Computed values

Within transition-state theory on optB88-vdW//r2SCAN+rVV10, the reaction C4H10N* → C4H9* + HN* at a full inhibitor layer of butylamine (bound by BuNH2 → C4H10N* + ½ H2; 6.1 per nm²) on pristine Cu(111) (1.48 nm² supercell) (remark: r2SCAN+rVV10 missed its lab check on layers' densities and losses; the product can fall back, so it assumes a further step that takes 1 s; the products may lie far above their lowest places; with estimated vibrations) is found to have a log10 of the net rate per site in s⁻¹, ignoring competing reactions (150 °C) of -18.0, a log10 of the net rate per site in s⁻¹, ignoring competing reactions (250 °C) of -14.6, a log10 of the net rate per site in s⁻¹, ignoring competing reactions (350 °C) of -12.3 and a log10 of the net rate per site in s⁻¹, ignoring competing reactions (450 °C) of -10.6. Within optB88-vdW//rev-vdW-DF2, SiCl2N(CH3)2(ads) → SiClN(CH3)2(ads) + Cl(ads) on hexagonal MoSi2(10-11) (Si termination) (remark: the same calculation in rev-vdW-DF2 missed its lab check) is found to have an activation barrier from the adsorbed reactant of 0.35 eV. A gain peak (mostly the N-H stretch of hydrogen-bonded NH bonded to Hf and Si) in the infrared difference spectrum (after less before, reacting groups only, field normal to the surface, 20 cm-1 line width) of the step N-H* + HfCp(NMe2)3 → N-Hf(C5H5)(NMe2)2* + HNMe2 on NH2/NH-terminated β-Si3N4(0001) (6.0 NH2 nm⁻², 6.0 NH nm⁻²) (cell area 1.5 nm²) was studied in r2SCAN+rVV10 (remark: not checked against measurements; the product may have lower forms), where its infrared intensity gained (per cell, as that of one line of the same height) equals 42 km/mol. Within r2SCAN on HSE06 geometries, an In-vacancy complex (V_{Si}–In_{Si}) in Si (charge -2, spin 1/2, about C2h symmetry, nucleus: Si with 4 Si at 2.36 to 2.38 Å, 3.94 Å from the atom with the most spin, mean of 4 alike) is found to have a net spin on the atom (in its Voronoi cell) of 0.011 electrons.